DFT results

[r²SCAN molecular dynamics] monoclinic-phase HfO2(-111) without adsorbates, recoil ejection of O from the surface, kick 25° from the outward normal at a random open azimuth to the O atom, which has 2 O-Hf bonds to the surface and is outermost, 1.31 nm² cell at 0 K, one trajectory after a recoil of 11.14 eV: normal kinetic energy of the O atom at 5.62 fs = 7.12 eV, normal kinetic energy of the O atom at 11.32 fs = 4.42 eV, normal kinetic energy of the O atom at 20.02 fs = 2.45 eV, normal kinetic energy of the O atom at 28.97 fs = 1.87 eV, normal kinetic energy of the O atom at 40.68 fs = 1.43 eV, normal kinetic energy of the O atom at 53.57 fs = 1.17 eV